compound & space group & case & theory & remark & result \\
\hline
monoclinic MnCu$_{2}$SiS$_{3}$Se & Cm, No. 8 & at 7.5 GPa & r²SCAN & - & largest spin moment on one atom 4.265 μB \\
trigonal Eu$_{2}$H$_{3}$Br & P$\bar{3}$m1, No. 164 & - & HSE & - & largest spin moment on one atom 6.707 μB \\
tetragonal Fe$_{2}$Lu$_{2}$O$_{3}$Se$_{2}$ & I4/mmm, No. 139 & - & HSE & - & largest spin moment on one atom 3.209 μB \\
rhombohedral KGdSe$_{2}$ & R$\bar{3}$m, No. 166 & at the lattice parameters of GdTlSe$_{2}$ & WC & - & largest spin moment on one atom 6.931 μB \\
Sr3NiN2O & P4/mmm & +1.5% biaxial strain in the (001) plane, other dimensions held & GGA-PBEsol & - & largest spin moment on one atom 0.936 μB; energy relative to the unstrained cell 4.182 meV/atom; mean in-plane stress, positive in tension 2.581 GPa \\
tetragonal CrCs$_{2}$ClBr$_{5}$ & I4mm, No. 107 & - & HSE & - & largest spin moment on one atom 3.034 μB \\
tetragonal CuFr$_{2}$Cl$_{5}$ & P4/mmm, No. 123 & +1.5% isotropic strain within the (001) plane & GGA-PBEsol & doubtful: the k-mesh, or the interpolation on it, may be too coarse & largest spin moment on one atom 0.291 μB \\
Cr2VNb2N5 & P-1 & P-1 order & HISS & - & largest spin moment on one atom 2.616 μB \\